Hf-Ir-Cu-In compound HfIrCuIn in F$\bar{4}$3m by DFT (PBEsol) -> formation enthalpy -0.4 eV/atom
VNi in Pmma by MEAM (force field) -> average volume per atom 12 A^3/atom
LiMgFeO3 in Imm2 by r2SCAN meta-GGA -> largest single-site spin moment (m$_{max}$) 4.038 μB
Sr$_3$MgFe$_2$O$_9$ (strontium magnesium iron oxide) in P$\bar{3}$m1, (0001)-plane biaxial strain: -1.5% by r2SCAN meta-GGA -> electron effective mass 0.60 mₑ
Pd4AuCuSn2 in Pmmm, -1.5% biaxial strain in the (001) plane by HSE06 hybrid DFT -> average volume per atom 16 A^3/atom
InAl$_4$BP$_6$ in Cm by rMS-RPBEl -> median energy of optical transitions 5.012 eV
Cs$_2$Li$_2$NiPdSe$_4$ in Pmm2 by DFT (PBEsol) (remark: doubtful) -> direction-averaged hole mass m$_h$ (harmonic mean) 1.651 mₑ
Sc-Pd-Cu compound Sc$_3$Pd$_2$Cu in P$\bar{3}$m1, constrained to the Sc$_3$Au$_2$Cu lattice by DFT (PBEsol) -> mean density of states in a window of roughly ±0.4 eV centred on E$_F$ 0.772 states/eV per atom, polycrystalline shear modulus in the Voigt-Reuss-Hill approximation 34.39 GPa, Young's modulus (Voigt–Reuss–Hill average) 91.33 GPa, stiffness matrix element C11 137.7 GPa, stiffness matrix element C12 66.53 GPa, stiffness matrix element C13 62.16 GPa
Ti-Co compound Ti$_3$Co$_4$ in I4/mmm by EAM (force field) -> incompressibility 139 GPa
PbSi$_4$C$_4$Sn in Cm by r2SCAN meta-GGA -> ⟨d⟩ from the Pb site to its 4 NNs 2.578 Å
Ti-V-Fe compound TiV$_2$Fe in Immm by MACE-MPA-0 (machine-learned potential) -> formation enthalpy -0.2 eV/atom
Tl$_4$SnSe$_8$ (thallium tin selenide) in R3m, uniaxial strain ε = -0.75% along [0001] by PET-OMAD-S+D3(BJ) (machine-learned potential) -> strain energy 0.245 meV/atom, longitudinal stress in uniaxial tension (+) or compression (−) -0.381 GPa